According to r2SCAN-D4//ωB97X-D3(BJ), gaseous GeS2 (name: germanium disulfide) (remark: not checked against measurements) has an adiabatic ionization energy of 9.85 eV, an EA (vertical) of 0.68 eV, an electron affinity (adiabatic) of 2.07 eV and an anion vertical detachment energy of 2.89 eV.
According to ωB97M-V//ωB97X-D3(BJ), gaseous Zr(OMe)3(NH3) (name: amminetrimethoxozirconium) (remark: not checked against measurements) has an adiabatic ionization energy of 4.29 eV.
At the B2GP-PLYP-D3(BJ)//ωB97X-D3(BJ) level, gaseous [ZnBr2]2 (name: zinc dibromide dimer) (remark: not checked against measurements) shows an adiabatic ionization energy of 10.22 eV, an EA (vertical) of 0.72 eV, an electron affinity (adiabatic, anion rearranged) of 1.91 eV and a VDE of the rearranged anion of 3.46 eV.
According to B2GP-PLYP-D3(BJ)//ωB97X-D3(BJ), gaseous Ti(NMe2)4 (name: tetrakis(dimethylamido)titanium (TDMAT)) (remark: not checked against measurements) has an adiabatic ionization energy of 6.71 eV, an electron affinity (adiabatic) of 0.12 eV and an anion vertical detachment energy of 0.59 eV.
According to ωB97M-V//ωB97X-D3(BJ), gaseous Ru(allyl)I (name: (allyl)iodoruthenium) (remark: not checked against measurements; a ground state's spin is unsure) has an adiabatic ionization energy of 7.83 eV.
According to r2SCAN-D4//ωB97X-D3(BJ), gaseous AlHEt (name: ethylhydridoaluminium) has an adiabatic ionization energy of 6.66 eV.
According to ωB97M-V//ωB97X-D3(BJ), gaseous CF3CHCHCF2 (remark: not checked against measurements) has an adiabatic ionization energy of 8.21 eV.
At the r2SCAN-D4//ωB97X-D3(BJ) level, gaseous MnO3 (name: manganese trioxide) (remark: not checked against measurements; the double hybrid and the other functionals disagree) shows an adiabatic ionization energy (AIE) including structural rearrangement of the cation of 11.29 eV and an anion vertical detachment energy of 3.22 eV.